DFT results

HSE06 run on Ti₆Mn₃TlCd₂ (Cmmm, no. 65) finished: average volume per atom = 15.8 Å^3/atom
PBEsol run on NbTaC2 (R-3m) finished: density of electronic states g(E) within roughly 0.2 eV on either side of the Fermi level = 0.338 states/eV per atom, mean carrier speed at the Fermi energy = 7.488 10⁵ m/s, Drude ħω_p (rms average over x, y and z) = 7.223 eV, bare in-plane plasma frequency ωp,ab = 7.418 eV, bare c-axis plasma frequency ωp,c = 6.817 eV, direction-averaged ρλ = 7.903 10⁻¹⁶ Ω m²
PBEsol run on Mn₅Pt (Cmmm, no. 65) (remark: doubtful) finished: density = 11.05 g/cm^3, average nearest-neighbour interatomic distance = 2.520 Å, lattice parameter a = 3.622 Å, b = 10.90 Å, c = 3.574 Å, mean first-shell distance at the Mn site = 2.654 Å
r2SCAN run on Mg2TaN3 (C2/m) finished: orientationally averaged effective hole mass (harmonic average) = 0.518 m₀, ΔE (vs. C2/c phase) = -1.73 meV per atom
PBEsol+D3(BJ) run on sodium zinc arsenate (I4̄, no. 82) finished: mean clamped-ion dielectric constant = 2.915, polarization-averaged long-wavelength refractive index = 1.707, linear birefringence (e-ray index minus o-ray index) = 0.024
r2SCAN run on Li2CdSiSe4 (I-42m) finished: density = 4.088 g/cm^3, average nearest-neighbour interatomic distance = 2.392 Å, lattice parameter a = 5.752 Å, c = 11.55 Å, mean bond length between the Li site and its 4 nearest neighbours = 2.522 Å
HSE06 run on titanium(II) selenide (P4/mmm, no. 123) finished: computed E_gap = 0.00 eV
r2SCAN+SOC run on SbAlB₂P₄ (Pm, no. 6) finished: density of electronic states g(E) within roughly 0.2 eV on either side of the Fermi level = 0.144 states/eV per atom
r2SCAN run on Pb₄Bi₂O (I4/mmm, no. 139), on the lattice of Ca4Bi2O finished: lowest zone-center optical phonon frequency (negative if imaginary) = -177.6 cm-1
rSCAN run on TiOs₂Ge (Fm3̄m, no. 225) finished: formation energy = -0.47 eV atom⁻¹
r2SCAN run on LaLu3N2Se2F2 (Cm) finished: mean clamped-ion dielectric constant = 5.564, polarization-averaged long-wavelength refractive index = 2.359
WC run on Hf₂C (P3̄1m, no. 162), on the lattice of Ta2C finished: density of electronic states g(E) within roughly 0.2 eV on either side of the Fermi level = 0.884 states/eV per atom
B3LYP run on W3MoS5Se3 (P3m1), +1.6% uniaxial strain along [11-20], other dimensions held finished: computed E_gap = 1.32 eV
r2SCAN run on brownmillerite-type Sr₂In₂O₅, +0.8% uniaxial strain along [100] finished: ε(0) = 13.2
PBEsol run on GaAl₆Sb₇ (I4̄m2, no. 119) (remark: doubtful) finished: mean clamped-ion dielectric constant = 12.61, direction-averaged lattice contribution to the thermal conductivity at 300 K = 29.04 W m⁻¹ K⁻¹, κL perpendicular to c at 300 K = 32.68 W m⁻¹ K⁻¹, isotopically pure lattice thermal conductivity κ_pure at 300 K, averaged over x, y and z = 29.50 W m⁻¹ K⁻¹, polarization-averaged long-wavelength refractive index = 3.552
LDA run on SrHOI (P6₃mc, no. 186), at 6 GPa finished: ε(0) = 7.1